First-principles data

PBE run on orthorhombic Fe3WMo2Ge2 (Pmm2, #25) (remark: doubtful: the cell and its end members may not have kept one structure) finished: alloy formation enthalpy from the Pmmm parent compounds Mo3Fe3Ge2 and W3Fe3Ge2 = 10.76 meV per atom